Calculations on Cl₄F₂K₂Ta (No. 12) with r²SCAN+rVV10 yield a distance to the next valence band of its spin of 2.93 eV.

With r²SCAN+rVV10, we obtain for K2RuBr2Cl4 (Fmmm) a distance to the next valence band of its spin of 0.52 eV.

Calculations on Ba₂CuF₁₄MgMo₂ (No. 15) with r²SCAN+U yield a distance to the next valence band of its spin of 0.00 eV and a distance to the valence top of the other spin of 1.33 eV.

With r²SCAN+U+rVV10, we obtain for Ba2CoCl6 (P21/c) a distance to the next valence band of its spin of 0.08 eV.

Calculations on AgBr₄MnNa (No. 74) with r²SCAN+U+rVV10 yield a distance to the next valence band of its spin of 0.00 eV.

With r²SCAN+rVV10, we obtain for Rb2Er2PaTe6 (C2/m) a distance to the next valence band of its spin of 0.96 eV and a distance to the valence top of the other spin of 0.84 eV.

With r²SCAN+rVV10, we obtain for C₁₈H₂₂CoN₄O₁₆ (No. 2) a distance to the next valence band of its spin of 0.12 eV and a distance to the valence top of the other spin of 0.73 eV.

Calculations on CrCsF₆K₂ (No. 14) with r²SCAN+U yield a distance to the next valence band of its spin of 0.00 eV and a distance to the valence top of the other spin of 2.23 eV.

Calculations on BrGdO₃Se (No. 62) with DFT-r2SCAN yield a distance to the next valence band of its spin of 0.00 eV.

With DFT-r2SCAN, we obtain for CuZnSi2O6 (C2/c) a distance to the next valence band of its spin of 0.49 eV.

Calculations on KNaCuF6 (P312) with DFT-r2SCAN yield a distance to the next valence band of its spin of 0.71 eV and a distance to the valence top of the other spin of 0.62 eV.

Calculations on CuF₄Ni (No. 14) with r²SCAN+U yield a distance to the next valence band of its spin of 0.52 eV.

With r²SCAN+U, we obtain for SrMnSi2O6 (C2/c) a distance to the next valence band of its spin of 0.02 eV.

Calculations on FeNiSe₄ (No. 14) with DFT-r2SCAN yield a distance to the next valence band of its spin of 0.11 eV.

With r²SCAN+U+rVV10, we obtain for Br₄FeRb₂ (No. 2) a distance to the next valence band of its spin of 0.00 eV.

With r²SCAN+U, we obtain for O₆PaTaV (No. 163) a distance to the next valence band of its spin of 0.00 eV.

Calculations on PrCrTeO6 (P-31c) with r²SCAN+U yield a distance to the next valence band of its spin of 0.00 eV.

Calculations on MnO₆PtSn (No. 102) with r²SCAN+U yield a distance to the next valence band of its spin of 0.00 eV.

With r²SCAN+U, we obtain for CoO₃Sr (No. 33) a distance to the next valence band of its spin of 0.01 eV.

With r²SCAN+U, we obtain for F₇Mn₂Rb₃ (No. 139) a distance to the next valence band of its spin of 0.00 eV.

Calculations on Ni₉O₁₀ (No. 2) with r²SCAN+U yield a distance to the next valence band of its spin of 0.12 eV.

With r²SCAN+U+rVV10, we obtain for Br₄InMnNa (No. 11) a distance to the next valence band of its spin of 0.00 eV.

With DFT-r2SCAN, we obtain for CuO₇PbTe₂ (No. 57) a distance to the next valence band of its spin of 0.00 eV.

With r²SCAN+rVV10, we obtain for Ag₂Br₄Cu (No. 121) a distance to the next valence band of its spin of 0.13 eV.